Computed values

[TPSS] tetragonal Sc2GeSe (P4/mmm, tetragonal): density of states within about 0.4 eV of the Fermi energy = 0.281 states/eV per atom